First-principles data

| Formula | System | Theory | Remark | Calculated change in the band gap from the dopants' lattice strain alone [eV] |
|---|---|---|---|---|
| Si (Fd-3m) with Pb on 0.781% of the Si sites (3.9×10²⁰ cm⁻³) | periodic array of neutral dopants, at the undoped r2SCAN lattice | r2SCAN | not checked against measurements | 0.010 |
| GaSb (F-43m) with In on 3.12% of the Ga sites (5.5×10²⁰ cm⁻³) | periodic array of neutral dopants, at the undoped r2SCAN+rVV10 lattice | r2SCAN | not checked against measurements | -0.049 |
| bulk GaSb (F-43m) in which 3.12% of the antimony sites are occupied by tin (impurity density 5.5×10²⁰ cm⁻³) | periodically arranged neutral dopants, cell fixed to the undoped r2SCAN+rVV10 one | r2SCAN | not checked against measurements | 0.002 |
| InAs (F-43m) with Ti on 3.12% of the In sites (5.6×10²⁰ cm⁻³) | periodic array of neutral dopants, at the undoped r2SCAN+rVV10 lattice, site symmetry -42m | r2SCAN | not checked against measurements; another form is close in energy, and other methods may prefer it | 0.017 |